1. PtSiS3 [C2/m]: HSE06 CBM effective mass 0.54 mₑ
2. Ca2GeO4 [Fddd]: WC CBM effective mass 0.41 mₑ
3. rhombohedral Sc₂InAlN₄ [R3m]: PBEsol CBM effective mass 0.43 mₑ
4. rhombohedral Co₄Sb₄TeSe₃ [R3]: PBEsol CBM effective mass 2.44 mₑ